Computed values

crystal; space group; case; theory; remark; result
BeO; P63mc; Ni migration by the interstitial mechanism, wurtzite, charge +2, unpaired electrons: 2; DFT (r2SCAN); -; "(0 0 1) in-plane migration barrier 1.36 eV; upper-bound migration barrier for 3D percolation 1.68 eV"
zirconia; -; H interstitial migration, tetragonal, 1+ charge state; RPA+ on r2SCAN's orbitals; this method missed its lab check; ΔEm for three-dimensional migration 0.37 eV
MgO; -; Al migration by the vacancy mechanism, rock-salt, on Mg's site, paired with a vacancy of Mg, charge -1; DFT (r2SCAN); this method missed its lab check; ΔEm for three-dimensional migration 2.20 eV
indium phosphide; -; He interstitial migration, zinc-blende, neutral charge state; hybrid DFT (HSE06); -; ΔEm for three-dimensional migration 0.52 eV
silicon carbide; -; O interstitial migration, 3C, neutral charge state; DFT (r2SCAN); "r2SCAN's barrier changed by +0.33 eV from the smaller supercell to the larger, so it may not be converged in the cell's size; this method missed its lab check"; ΔEm for three-dimensional migration 2.85 eV
chalcopyrite CuBS2; -; Cu vacancy diffusion, ion charge: 1, path: the easiest; r2SCAN on a learned potential's paths; -; activation energy for migration 0.83 eV
scheelite-type SrMoO4; I41/a; Sr migration by the vacancy mechanism, charge: 2, path: the easiest; HSE06 on a learned potential's paths; -; activation energy for migration 1.73 eV
aluminum arsenide; -; Au interstitial migration, zinc-blende, 1- charge state; RPA+ on r2SCAN's orbitals; -; ΔEm for three-dimensional migration 0.76 eV
ZnSe; F-43m; Ti migration by the interstitial mechanism, zinc-blende, charge +2, unpaired electrons: 2; DFT (r2SCAN); The search reached its limit of time before it had tried every likely hop, so a lower path is likelier than usual; ΔEm for 3D migration 1.35 eV
calcium fluoride; Fm-3m, No. 225; V_{Ca}-mediated Zn_{Ca} diffusion, fluorite-type, 2- charge state; hybrid DFT (HSE06); -; "ΔEm for 3D migration 1.67 eV; highest TS energy among impurity hops 1.06 eV"
TiO2; P42/mnm; Si migration by the interstitial mechanism, rutile, charge +4; DFT (r2SCAN); -; "ΔEm ([0 0 1] direction) 0.25 eV; upper-bound migration barrier for 3D percolation 1.72 eV"
ordered Si0.5Ge0.5; -; Sb interstitial migration, ordered zinc-blende, 1+ charge state; RPA+ on HSE06's orbitals; "In r2SCAN a form with the displaced host atom further from the guest, or the host further rearranged, lies up to 0.2 eV below the lowest compact form; In r2SCAN the search met a form with two or more host atoms on other elements' sites, 1.3 eV under the path's top"; ΔEm for three-dimensional migration 1.01 eV